DFT results

Ge on the Ga site (14-fold site) in Ir3PtGa4 (P4/mmm) (1 in 16) was studied in N12 (remark: doubtful: it includes the strain energy of another functional's geometry), where its substitution energy E_sub equals 0.65 eV. S on the N site (site 1 of 2) in Ti8CN3 (P-4m2) (1 in 6) was studied in LDA (remark: doubtful: it includes the strain energy of another functional's geometry), where its substitution energy E_sub equals 2.57 eV. Pd substituting for Ca (10-fold site) in Ca3SiO (Imma) (1 in 18) was studied in r²SCAN, where its substitution energy E_sub equals 1.91 eV. Within PET-OMat-S (machine-learned potential), Cd on the Zn site in Zn2Si3O8 (C2/m) (1 in 6) is found to have a substitution energy E_sub of 1.58 eV. Within r2SCAN+rVV10, Mn on the Si site (site 2 of 3) in Nb5Si3 (Fmmm) (1 in 12) is found to have a substitution energy E_sub of 2.61 eV. Within GGA-PBEsol, Al on the B site in SrGa2B2O7 (R32) (1 in 8) is found to have a substitution energy E_sub of 0.48 eV. Pb on the Sn site (5-fold site) in Sr2Rh4Sn3Sb (C222) (1 in 9) was studied in HSE06, where its substitution energy E_sub equals 0.78 eV. Within r2SCAN+D3(BJ), Na on the Ta site (site 3 of 3) in 4Ha-TaSe2 (1 in 12) is found to have a substitution energy E_sub of 2.01 eV. Within HSE06, P on the O site in La5Sn3O (P6_3/mcm) (1 in 4) (remark: doubtful: it includes the strain energy of another functional's geometry) is found to have a substitution energy E_sub of 2.08 eV. Ta on the Nb site in Nb2Pt9Au (P4/mmm) (1 in 8) was studied in optPBE-vdW (remark: doubtful: it includes the strain energy of another functional's geometry), where its substitution energy E_sub equals -0.20 eV. Within GGA-PBEsol, Sn on the In site in Ti2Ir2Co2ZnIn (P-4m2) (1 in 4) is found to have a substitution energy E_sub of -0.31 eV. O on the N site in CaNiCN (P4/nmm) (1 in 8) was studied in GGA-PBEsol, where its substitution energy E_sub equals -1.95 eV. Within GGA-PBEsol, Pb on the Ir site in IrCuAl2 (Cmme) (1 in 8) (remark: doubtful: two programs disagree under PBEsol) is found to have a substitution energy E_sub of 6.41 eV. Within GGA-PBEsol, S on the O site in MgH4O2At2 (C2/m) (1 in 8) is found to have a substitution energy E_sub of 3.35 eV. Within GGA-PBEsol, I substituting for Se (site 1 of 3) in Mg2Cd3Se5 (I-4m2) (1 in 25) is found to have a substitution energy E_sub of 0.88 eV. Ca on the Mg site (site 2 of 2) in Mg3Sc9O2 (P-3m1) (1 in 6) was studied in MACE-MPA-0 (machine-learned potential), where its substitution energy E_sub equals 1.44 eV. Within GGA-PBEsol, Se on the Bi site in La3Cu3Bi4 (I-43d) (1 in 16) (remark: doubtful) is found to have a substitution energy E_sub of -0.55 eV. Cd substituting for Al in In3AlAsSb3 (Pmm2) (1 in 4) was studied in MS0 (remark: doubtful: it includes the strain energy of another functional's geometry), where its substitution energy E_sub equals 0.62 eV. Within PET-OMAD-S (machine-learned potential), Bi on the Tl site in TlTe (C2/c) (1 in 16) is found to have a substitution energy E_sub of 0.23 eV. Within TM, Pb on the Mo site in W4Mo (I4/m) (1 in 5) (remark: doubtful: it includes the strain energy of another functional's geometry) is found to have a substitution energy E_sub of 3.11 eV. Zr on the Hf site in Hf6CN (P-31c) (1 in 24) was studied in GGA-PBEsol, where its substitution energy E_sub equals 0.02 eV. Bi substituting for V in SrVO3 (P21/m) (1 in 6) was studied in HSE06, where its substitution energy E_sub equals 6.48 eV. Te on the Se site (site 3 of 3) in Nb2W2S5Se3 (P1) (1 in 6) was studied in r2SCAN+rVV10, where its substitution energy E_sub equals 0.83 eV. Cu on the Co site (site 3 of 4) in Ta2MoCo9 (P4/mmm) (1 in 36) was studied in r²SCAN, where its substitution energy E_sub equals 0.41 eV. Within r²SCAN, Al substituting for Ge in Mn3GeC (R-3m) (1 in 7) is found to have a substitution energy E_sub of -0.46 eV. Within HSE06, Se on the As site (site 1 of 2) in Ga4As3Sb (Pmm2) (1 in 12) (remark: doubtful: it includes the strain energy of another functional's geometry) is found to have a substitution energy E_sub of 0.72 eV. Mg substituting for Zn (site 1 of 2) in Ag6Zn6Sn (C2/m) (1 in 12) was studied in HSE06, where its substitution energy E_sub equals -0.09 eV. Within HSE06, Cl on the Se site (next to 4 Hg) in Hg2ZnSe3 (P3m1) (1 in 12) (remark: doubtful: it includes the strain energy of another functional's geometry) is found to have a substitution energy E_sub of 0.35 eV. Within r²SCAN, Zr on the Sb site (6-fold site) in Sb4Te3 (R-3m) (1 in 16) is found to have a substitution energy E_sub of -1.86 eV. S on the As site in B4P2AsSb (Cm) (1 in 4) was studied in GGA-PBEsol, where its substitution energy E_sub equals 1.00 eV. Within r²SCAN, Nb on the Cu site in Au3Cu (Pm-3m) (1 in 8) is found to have a substitution energy E_sub of 0.77 eV. Within LDA, Zr substituting for Pt (site 1 of 3) in PtS (P42/m) (1 in 16) (remark: doubtful: it includes the strain energy of another functional's geometry) is found to have a substitution energy E_sub of -1.75 eV.